First-principles data

Q: What does HISS+SOC give for GaAl7N8 (space group P3m1)?
A: The theoretical min. direct gap is 5.800 eV.

Q: What does r2SCAN give for Fr2MnCl6 (space group Fm-3m)?
A: The me* is 1.37 m_0.